Computed values

PBEsol ΔSCF on r2SCAN geometries predicts that As on Si's site next to Ge on Si's site in 4H-SiC (P63mc) (4H polytype, charge +1, on the Si site with 4 C at 1.88 to 1.89 Å and the Si site with 4 C at 1.89 to 1.90 Å, atom: As with 4 C at 1.91 to 1.92 Å, part of the defect) (remark: such values missed their lab check) has a core-level As 3d binding-energy shift (relative to As on Si's site at charge +1) of -0.02 eV.

r2SCAN+rVV10 gives the etch step H2O2(g) → H2O (near the surface, with no covalent bond to it) + O (on a further Ge and its neighbour Si), with the surface's Ge-Si parted (the first reaction of H2O2 near the Si-Si back bond of (*GeH)(*Si)2SiH) on Si₀.₅Ge₀.₅(100)-(2×1):H (one H per dimer atom) (near the site: one Si that starts bonded to Si at 2.35, Ge at 2.38, Ge at 2.40 and Ge at 2.41 Å, 1.22 nm² cell) (remark: one random arrangement of the alloy) a zero-point correction to the adsorption energy before reaction of 0.03 eV and a zero-point correction to the reaction energy (from the separated reactants to the product) of -0.01 eV.

r2SCAN gives Rh on C's site in C (Fd-3m) (net spin 1 μB at charge 0 and 0 μB at charge -1) (remark: the spin is unsure; other motions may carry the capture; the carrier changes its orbital on the way; such barriers missed their lab check, and real ones can be far lower) a Marcus capture barrier (electron capture at charge 0) of 0.10 eV.

LAK on r2SCAN geometries predicts that an O atom (bonded to 4 In; 3.70 Å from the defect) at an O vacancy holding two H (charge 0; as two H on metals; the missing O was bonded to 3 In; nearest metals In at 2.0 Å, In at 2.1 Å, In at 2.2 Å, In at 3.3 Å and Zn at 3.3 Å) in non-crystalline In-Zn oxide of metal composition In:Zn = 5:1 (remark: such values missed their lab check; a learned potential made the glass) has a quadrupole coupling C_Q of ¹⁷O of 2.00 MHz.

HISS gives a Si dangling bond (backed by three Si, a centre of the Pb family) near the interface of SiO₂ layer on Si(001) (model no. 3) (0.9 Å into the Si from interface 1, total charge +1, reaction: Si-F → bare Si + F in a nearby bond) (remark: one path at one site in one model; not checked against measurements) an energy of the final state relative to the neutral passivated site alone and a hole at the valence edge of Si of 1.36 eV.

PBEsol on r2SCAN geometries gives V on Ti's site in TiB2 (P6/mmm) (remark: not checked against measurements; may not be converged with the cell's size) a solution energy (against bulk V and bulk Ti) of 1.02 eV.

HSE06 predicts that N on O's site next to a vacancy of O in beta-Ga2O3 (C2/m) (on the O site with 3 Ga neighbours at a mean 1.91 Å and the O site with 4 Ga neighbours at a mean 2.01 Å, net spin 1 μB at charge 0 and 0 μB at charge -1, in a metastable form at charge -1) (remark: one charge is never the lowest (negative U); the host also self-traps holes; such energies were too low in their lab check) has a vertical emission energy if radiative (hole capture at charge -1) of 2.06 eV.

PBEsol ΔSCF on r2SCAN geometries gives the F_O–La_Hf pair in m-hafnium oxide (charge -2, on the O site with 3 Hf at 2.04 to 2.14 Å, atom: O with 2 Hf at 1.98 to 2.07 Å and 1 La at 2.23 Å, 2.2 Å from the defect) (remark: such values missed their lab check) a core-level O 1s binding-energy shift (relative to the same site in the perfect crystal) of -0.74 eV and a core-level O 1s binding-energy shift (relative to the mean over O's sites in the perfect crystal) of -0.98 eV.

optB86b-vdW predicts that a bilayer of GaSe-type Ga2SSe (Se-Ga-Ga-S from the bottom) on GaS in AbbA CbbC stacking (stacking sequence read from the bottom up, capital letters denote anions, lattice-matched by strain) (remark: not checked against measurements; sensitive to the choice of valence shells) has an energy relative to AbbA BaaB stacking of 0.78 meV per unit cell and an interlayer spacing between the facing atomic planes of 3.185 Å.

transition-state theory on RPBE with r2SCAN+rVV10's prefactor gives a single Fe adatom at a close-packed step of Au(100) (remark: the same calculation in r2SCAN+rVV10 missed its lab check on barriers) a rate per path of descending the step by a hop (25 °C) of 1.4e-05 s⁻¹, a rate per path of descending the step by a hop (100 °C) of 0.047 s⁻¹, a rate per path of descending the step by a hop (250 °C) of 500 s⁻¹ and a rate per path of descending the step by a hop (400 °C) of 86000 s⁻¹.

PBE0-D3(BJ) gives the gas-phase reaction RhH(PF3)4 + NH3 → Rh(NH2)(PF3)4 + H2 (remark: not checked against measurements; a species has a lower, rearranged form) a reaction entropy at 298 K and 1 bar of 8 J/(mol K).

r2SCAN+rVV10 predicts that a surface Zn atom (bonded to 3 O, and to O of the adsorbate; level with the adsorbate-free surface's top heavy atom; one of 4 alike) beside the adsorbed product of the step Ti(OiPr)4 → Ti(OiPr)3* + OiPr* on bare wurtzite ZnO(10-10) (coverage 0.75 per nm²) (remark: the product may have lower forms) has a shortest bond length Zn-O of 1.87 Å, a longest bond length Zn-O of 2.01 Å and a bond length Zn-O (to the adsorbate) of 2.07 Å.

HSE06 on r2SCAN geometries predicts that an O atom (bonded to 1 In and 3 Zn; 2.93 Å from the defect) at interstitial H (charge -1; as H on metal; nearest metals Zn at 1.8 Å, In at 1.9 Å, In at 2.3 Å, Zn at 2.8 Å and Zn at 3.2 Å) in non-crystalline In-Zn oxide of metal composition In:Zn = 1:2 (remark: such values missed their lab check; a learned potential made the glass; usually not the lowest form at this charge; includes a lasting rearrangement of the glass; the sign means little, as η is near 1) has a quadrupole coupling C_Q of ¹⁷O of -1.23 MHz.

PBEsol gives Ti diffusion along the coincidence interface of Ru(0001) with Si-terminated 3C-SiC(111) (4:3 lattice match, 30° rotation, strains of 1.4% and 1.4% in SiC) (remark: the same calculation in r2SCAN missed its lab check; an idealized interface) an activation energy including any defect formation (along [2-1-10]) of 4.70 eV, an activation energy including any defect formation (along [01-10]) of 4.70 eV, an activation energy in the easiest direction minus the bulk's of -0.63 eV and an activation energy in the easiest direction minus the bulk's, plus the segregation energy of -1.58 eV.

r2SCAN+rVV10 gives the etch reaction CrF3(s) + 2 HNMe2(g) → CrF(NMe2)2(g) + 2 HF(g) of bulk CrF3 (R-3c) an overall reaction energy per atom removed of 4.64 eV.

PBE0-D3(BJ)//ωB97X-D3(BJ) gives the gas-phase ion-pair formation e⁻ + LaH(OiPr)2 → La(OiPr)2⁺ + H⁻ + e⁻ (remark: not checked against measurements) a thermochemical threshold energy at 0 K of 6.78 eV.

PBEsol on HSE06 geometries predicts that Tc_Ti in rutile titanium dioxide (P4₂/mnm, No. 136) (charge 0, spin 3/2, about D2h symmetry, nucleus: Ti with 6 O at 1.93 to 2.00 Å, 2.98 Å from the atom with the most spin, mean of 2 alike) (remark: not checked against measurements) has a quadrupole coupling eQVzz/h of ⁴⁷Ti of -14.6 MHz.

r2SCAN predicts that InAs (F-43m) at a substitutional Y doping level of 5.6×10²⁰ cm⁻³ (In-site dopant fraction x = 3.12%) (neutral dopants in a periodic supercell, lattice constants fixed at the undoped r2SCAN+rVV10 values, without SOC) (remark: not checked against measurements) has a number of free carriers per dopant in the host's bands of 0.00.

optB88-vdW//rev-vdW-DF2 gives the reaction CH3N(CH3)CH2CH* → CH3N(CH3)CHCH* + H* on Al-terminated NiAl(100) (remark: the same calculation in rev-vdW-DF2 missed its lab check) an activation barrier from the adsorbed reactant of 0.88 eV.

PBEsol ΔSCF on r2SCAN geometries gives a Hf atom (bonded to 5 O at 2.02 to 2.21 Å, 1 H at 2.14 Å and 1 N at 2.42 Å; bonded to the added H; 2.5 Å into the amorphous HfO2 from the electrode's outer plane) at interstitial H (1.6 Å into the amorphous HfO2 from the electrode's outer plane) in a stack of TiN(001)/amorphous HfO₂/TiN(001) (remark: atoms' shifts narrowly missed their lab check; one small model of the interface; the stack has a lower, rebuilt form; includes a wider rearrangement of the stack; atoms move off their sites; a final state screened by an electron from the metal, up to 1 eV under the poorly screened one; the oxide's binding energies are probably too high) a difference of the Hf 4f binding energy from that of gaseous HfF4 (the solid's counted from the Fermi level, and the gas's from the vacuum level) of -8.22 eV.

HSE06 ΔSCF on r2SCAN geometries gives Ga on Al's site next to Mg on Al's site in α-Al2O3 (R-3c) (charge -1, atom: O with 2 Al at 1.80 to 1.88 Å, 1 Mg at 1.95 Å and 1 Ga at 2.00 Å, 1.9 Å from the defect) (remark: such values missed their lab check) a core-level O 1s binding-energy shift (relative to the perfect crystal) of -0.99 eV.

HSE06 predicts that Hf on In's site near the interface of amorphous HfO2 on amorphous In3GaZn2O8 (4.6 Å into the amorphous In3GaZn2O8 from interface 1, at a site bonded to 6 O, Fermi level at the VBM of amorphous In3GaZn2O8, against hcp Hf and tetragonal In) (remark: one site in one model; a hybrid's energy for a metal is a doubtful reference; not checked against measurements) has a formation energy (charge +1) of -8.06 eV.

RPBE//rev-vdW-DF2 gives the reaction NiCp(NO)* → Ni(cyclo[CCHCHCHCH])(NO)* + H* on Si-terminated NiSi2(111) precovered with 5.2 CH3 per nm² (in-plane cell area 1.15 nm²) (remark: it binds differently on the clean surface) an energy of the transition state less that on the clean surface, both relative to the gas of 0.90 eV.

r2SCAN with semicore states predicts that a Zn atom (bonded to 5 O at 1.94 to 2.15 Å) in amorphous In-Ga-Zn-O (In:Ga:Zn = 3:1:1) (no defects, quench #8) (remark: such values missed their lab check; a learned potential made the glass) has a quadrupole coupling C_Q of ⁶⁷Zn of 17.7 MHz.